First-principles data

With DFT-r2SCAN, we obtain for a (11-20)-oriented Na<sub>4</sub>BaAs<sub>2</sub> surface in R-3m (12.5 Å film) an ionization potential (IP) of 3.4 eV.
Calculations on a (100)-oriented MgScHf surface in P4/nmm (9.5 Å film) with DFT-PBEsol yield a work function φ of 3.4 eV.
Calculations on the (10-10) surface of Ta2AlC MAX phase in P63/mmc (10.6 Å film) with DFT-HSE06 yield an electronic density of states near the Fermi level (within about 0.2 eV) of 0.330 states/eV per atom.
With mTASK, we obtain for a zinc-for-silicon substitution in BaSi<sub>2</sub> in P6/mmm (1 in 24) an electronic density of states near the Fermi level (within about 0.4 eV) of 0.360 states/eV per atom.
With DFT-PBEsol, we obtain for Sb substituting for Si in Ta2Co3Si in P63/mmc (1 in 6) an electronic density of states near the Fermi level (within about 0.4 eV) of 0.998 states/eV per atom.
With r²SCAN+D3(BJ)-ATM, we obtain for a (10-11)-oriented ilmenite-type ZnTiO<sub>3</sub> surface (16.7 Å film) an E<sub>vac</sub> − E<sub>CBM</sub> of 3.7 eV.
Calculations on WRh<sub>3</sub> in Pmmn with rev-vdW-DF2 yield an electronic density of states near the Fermi level (within about 0.2 eV) of 0.810 states/eV per atom.
With DFT-r2SCAN, we obtain for a zinc-for-silicon substitution in Hf<sub>2</sub>IrSi<sub>2</sub> in C2/m (1 in 12) an electronic density of states near the Fermi level (within about 0.4 eV) of 0.307 states/eV per atom.
Calculations on the (11-20) surface of Co6PdNi in P3m1 (6.3 Å film) with DFT-r2SCAN yield a calculated band-gap energy of 0.0 eV.
With SG4, we obtain for the (010) surface of Ba3Sr3Mg2 in Immm (8.9 Å film) an electronic density of states near the Fermi level (within about 0.2 eV) of 1.373 states/eV per atom.
Calculations on Ca<sub>2</sub>Pd<sub>2</sub>Ga in C2/c with BEEF-vdW (remark: doubtful: it includes the strain energy of another functional's geometry) yield an enthalpy of formation of -0.7 eV per atom.
Calculations on the (100) surface of Pb4S3Se in Pmmn (10.5 Å film) with DFT-PBEsol yield an E<sub>surf</sub> of 0.5 J/m².
Calculations on Nb<sub>4</sub>B<sub>2</sub>SnP in P-6m2 with DFT-r2SCAN yield an a-axis length of 3.321 Å and a unit cell dimension c of 12.81 Å.
With vdW-DF-cx, we obtain for a (11-20)-oriented LiBC surface in P6<sub>3</sub>/mmc (5.5 Å film) an E<sub>vac</sub> − E<sub>CBM</sub> of 3.4 eV.
Calculations on a neutral nickel vacancy defect in Hf<sub>2</sub>NiSi<sub>2</sub> in C2/m (30-atom cell, from the pure elements) with PET-OMat-S (machine-learned potential) yield a formation energy of 2.0 eV.
With DFT-r2SCAN, we obtain for an oxygen-for-fluorine substitution (next to 4 Rb) in Rb<sub>3</sub>PdF<sub>5</sub> in P4/mbm (1 in 20) a ΔE<sub>sub</sub> of 4.6 eV.
Calculations on Zn<sub>2</sub>GeSe<sub>4</sub> in I-42d with DFT-r2SCAN yield an atomic volume of 24 Å^3/atom.
Calculations on LiSr<sub>2</sub>Fe<sub>2</sub>N<sub>3</sub> in C2/c with MS-PBEl yield an electronic density of states near the Fermi level (within about 0.4 eV) of 0.134 states/eV per atom and a largest local magnetic moment (spin contribution) of 2.247 μ_B.
Calculations on VCr in Imma with DFT (LDA) yield an electronic density of states near the Fermi level (within about 0.2 eV) of 0.778 states/eV per atom and an average Fermi velocity of 4.200 10⁵ m/s.
Calculations on a manganese-for-cobalt substitution (site 1 of 2) in MgCo in Fd-3m (1 in 12) with DFT (LDA) yield an electronic density of states near the Fermi level (within about 0.4 eV) of 1.025 states/eV per atom, a spin polarisation near the Fermi level of 5.66 % and a largest local magnetic moment (spin contribution) of 1.985 μ_B.
With SevenNet-l3i5 (machine-learned potential), we obtain for a ruthenium-for-vanadium substitution in A15 V<sub>3</sub>Pt (1 in 24) a ΔE<sub>sub</sub> of -0.6 eV.
With DFT-HSE06, we obtain for InGaAsSb in P2221 a calculated E<sub>gap</sub> (HOMO-LUMO) of 0.169 eV.
With DFT-PBEsol, we obtain for a neutral Au vacancy (site 2 of 3) in Ni3Au3InSn5 in P3m1 (36-atom cell) an electronic density of states near the Fermi level (within about 0.4 eV) of 0.464 states/eV per atom.
Calculations on a (100)-oriented Au<sub>5</sub>Ag<sub>2</sub>Al surface in Pbam (14.0 Å film) with DFT-r2SCAN (remark: doubtful: it includes the strain energy of another functional's geometry) yield an E<sub>surf</sub> of 1.0 J/m².